Simulation summary

formula; case; functional; remark; result
gaseous NbI5; name: niobium pentaiodide; CCSD(T)//ωB97X-D3(BJ); not checked against measurements; adiabatic ionization energy (rearranged cation) 8.08 eV
polar orthorhombic (Pca21) HfO2 with Lu on 6.25% of the cation sites and compensating vacancies on 1.56% of the O sites; (111) film at 0% biaxial strain, one quasi-random Hf30Lu2O63 cell, single domain, axis 1 the long one and 3 along the polarization as counted from fluorite; r2SCAN+rVV10; not checked against measurements; d33,f along the film normal -1.55 pm/V
low-cristobalite SiO2(101) with 4.9 F per nm²; ligand transfer F* + BF2Cl → Cl* + BF3, which hands Cl to a top Si atom (originally bonded to 3 O and 1 F), surface area of 1.63 nm² per cell; HSE06-D3(BJ)//r2SCAN+rVV10; not checked against measurements; "initial-state adsorption energy E_ads (negative values indicate binding) -0.27 eV; ΔE (separated reactants → separated products) -0.19 eV; reaction energy from the separated reactants to the adsorbed products, before desorption -0.40 eV; energy to desorb the gaseous product 0.22 eV"
the reaction SiCH3* → CH3* + Si* on Pt(111); -; rev-vdW-DF2; not checked against measurements; energy change of the surface reaction, each species adsorbed on its own 0.67 eV
gaseous SiMe3(OtBu); name: (tert-butoxy)trimethylsilane; binary-encounter-Bethe (BEB) theory on G0W0 levels//ωB97X-D3(BJ); this method missed its lab check; maximum total electron-impact ionization cross section 26.3 Å²
interstitial O2 in an amorphous In–Ga–Zn oxide with atomic ratio In:Ga:Zn = 2:1:3; at a site beside a void where it rests at charge 0 as a triplet O2 molecule, with O bonded to Zn at 2.36 Å, Zn at 2.43 Å, and O bonded to Zn at 2.20 Å, Fermi level at the conduction band minimum, against O2 gas; DD-PBE0; "a learned potential made the glass; not checked against measurements, and a related check on crystals missed; without dispersion; one site in one model; includes a lasting rearrangement of the glass"; defect formation energy E^f[X^q] for q = -2 -0.34 eV
adsorbate-free Al (111) facet; "C atom (bonded to 2 H, O and C; one of 4 alike) of intact adsorbed Si(OEt)4, adsorbed at a surface density of 0.91 × 10¹⁴ per cm²"; PBEsol ΔSCF on r2SCAN+rVV10 geometries; "its lab check passed, but had no case like this; the hole is probably overscreened in this small cell"; C 1s core-level binding energy relative to EF (calibrated against one experimental peak) 287.46 eV
Ir(acac)3* → Ir(acac)2* + acac* step on iridium (111) bearing 3.7 adsorbed CH3 per nm²; 1.61 nm² cell, acac: acetylacetonate; harmonic transition-state theory on optB88-vdW//rev-vdW-DF2; "the same calculation in rev-vdW-DF2 missed its lab check on clean surfaces' barriers; DFT didn't follow the whole path; may be too fast, as any rise to the separated fragments isn't counted"; "decadic logarithm of the forward rate coefficient in s⁻¹ at 200 °C -1.9; decadic logarithm of the forward rate coefficient in s⁻¹ at 300 °C 0.8; decadic logarithm of the forward rate coefficient in s⁻¹ at 400 °C 2.8"
3C-carborundum; point defect Au_Si, 3C polytype, charge +1, spin 1, about C1 symmetry, nucleus: C with 3 Si at 1.86 to 1.90 Å and 1 Au at 2.10 Å, 3.46 Å from the atom with the most spin; DD-PBE0 on HSE06 geometries; the ground state is unsure; "isotropic ¹³C hyperfine coupling constant 10.6 MHz; b(¹³C) (where A∥ = a + 2b) 11.9 MHz; Voronoi atomic spin population ρ 0.271 electrons"
HfO2 (polar orthorhombic Pca2₁) doped with Y on 6.25% of the cation sublattice and charge-balanced by vacancies on 1.56% of O sites; (111) film, equibiaxial strain +1%, one SQS realization (Hf30Y2O63), lowest unconstrained path found for polarization switching in 32 f.u.; HSE06 on r2SCAN+rVV10 geometries; the saddle is unconfirmed; calculated band gap (at the transition state) 5.51 eV
B1 magnesium monoxide; substitutional vanadium on the Mg site, charge +1, spin 1, about D4h symmetry, nucleus: Mg with 6 O at 2.08 to 2.13 Å, 3.0 Å from the atom with the most spin, mean of 8 alike; DFT-HSE06; the isotropic part lacks core polarization; "smallest-magnitude principal value of the ²⁵Mg hyperfine tensor -0.25 MHz; magnesium-25 hyperfine interaction along the principal axis of second-strongest coupling -0.25 MHz; largest-magnitude principal value of the ²⁵Mg hyperfine tensor -0.77 MHz"
hexagonal gallium mononitride; Li_Ga-H_i associate, charge 0, spin 1/2, about Cs symmetry, nucleus: Ga with 4 N at 1.92 to 1.94 Å, 1.94 Å from the atom with the most spin, mean of 2 alike; DFT-HSE06; -; "⁶⁹Ga quadrupolar coupling constant CQ 13.7 MHz; quadrupole asymmetry parameter 0.45; Voronoi atomic spin population ρ -0.006 electrons; spin-up minus spin-down s occupation in the atom's PAW sphere -0.006 electrons; integrated p spin density inside the atomic PAW sphere -0.011 electrons; d contribution to the site's PAW-sphere spin magnetisation 0.009 electrons"